Simulation summary

At the B2GP-PLYP-D3(BJ)//ωB97X-D3(BJ) level, the gas-phase dissociative electron attachment e⁻ + AlH2(OtBu) → AlH(OtBu) + H⁻ (remark: not checked against measurements) shows a thermochemical threshold Eth(0 K) of 2.99 eV.
At the ωB97M-V//ωB97X-D3(BJ) level, the gas-phase ion-pair formation e⁻ + SeMe(SMe) → SeMe⁺ + SMe⁻ + e⁻ (remark: not checked against measurements) shows a thermochemical threshold Eth(0 K) of 9.39 eV.
At the B2GP-PLYP-D3(BJ)//ωB97X-D3(BJ) level, electron-impact ion-pair formation from gas-phase SnOF2 giving SnOF⁺ and F⁻ (remark: not checked against measurements; a ground state's spin is unsure) shows a thermochemical threshold Eth(0 K) of 10.36 eV.
According to PBE0-D3(BJ)//ωB97X-D3(BJ), the gas-phase ion-pair formation e⁻ + WCl2 → WCl⁺ + Cl⁻ + e⁻ (remark: not checked against measurements; a ground state's spin is unsure) has a thermochemical threshold Eth(0 K) of 8.95 eV.
According to CCSD(T)//ωB97X-D3(BJ), the dissociative (e,2e) reaction of gas-phase CF3CH2 leading to atomic H and rearranged CF3CH⁺ (parent molecule: 2,2,2-trifluoroethyl radical) (remark: not checked against measurements) has a thermochemical threshold Eth(0 K) of 12.58 eV.
According to CCSD(T)//ωB97X-D3(BJ), the gas-phase EI fragmentation pathway AsClBr + e⁻ → AsBr + Cl⁺ + 2e⁻ (remark: not checked against measurements) has a thermochemical threshold Eth(0 K) of 15.93 eV.
At the ωB97M-V//ωB97X-D3(BJ) level, electron-impact ion-pair formation from gas-phase SeCl4 giving SeCl3⁺ and Cl⁻ (remark: not checked against measurements) shows a thermochemical threshold Eth(0 K) of 6.28 eV.
At the B2GP-PLYP-D3(BJ)//ωB97X-D3(BJ) level, the gas-phase dissociative ionization e⁻ + Nb(OEt)3 → Nb(OEt)2⁺ + OEt + 2 e⁻ (remark: not checked against measurements; a structure keeps a stray imaginary mode) shows a thermochemical threshold Eth(0 K) of 10.70 eV.
According to PBE0-D3(BJ)//ωB97X-D3(BJ), the gas-phase dissociative ionization e⁻ + BH(OiPr) → B(OiPr)⁺ + H + 2 e⁻ (remark: not checked against measurements) has a thermochemical threshold Eth(0 K) of 10.90 eV.
At the PBE0-D3(BJ)//ωB97X-D3(BJ) level, electron-impact ion-pair formation from gas-phase C2H5I giving CH3CHI⁺ and H⁻ (parent molecule: iodoethane) (remark: not checked against measurements) shows a thermochemical threshold Eth(0 K) of 11.10 eV.
At the ωB97M-V//ωB97X-D3(BJ) level, the C2H4⁺ + Pt(CO)3 + 2e⁻ fragmentation channel of gas-phase Pt(C2H4)(CO)3 under electron impact (remark: not checked against measurements) shows a thermochemical threshold Eth(0 K) of 10.58 eV.
At the CCSD(T)//ωB97X-D3(BJ) level, the gas-phase DEA reaction GeHI2 + e⁻ → GeHI + I⁻ (remark: not checked against measurements) shows a thermochemical threshold Eth(0 K) of -1.59 eV.
According to r2SCAN-D4//ωB97X-D3(BJ), the gas-phase dissociative electron attachment e⁻ + AlH(OMe)2 → Al(OMe)2 + H⁻ (remark: not checked against measurements) has a thermochemical threshold Eth(0 K) of 2.80 eV.
According to r2SCAN-D4//ωB97X-D3(BJ), H-atom loss on electron ionization of gaseous IrH2Cl2 (products: IrHCl2⁺ + H + 2 e⁻) (remark: not checked against measurements) has a thermochemical threshold Eth(0 K) of 12.19 eV.
At the B2GP-PLYP-D3(BJ)//ωB97X-D3(BJ) level, the gas-phase ion-pair formation e⁻ + MoMe → Mo⁺ + CH3⁻ + e⁻ (remark: not checked against measurements) shows a thermochemical threshold Eth(0 K) of 9.12 eV.
According to B2GP-PLYP-D3(BJ)//ωB97X-D3(BJ), O-atom loss on electron ionization of gaseous Ta(O)H (products: TaH⁺ + O + 2 e⁻) (remark: not checked against measurements; a ground state's spin is unsure) has a thermochemical threshold Eth(0 K) of 15.40 eV.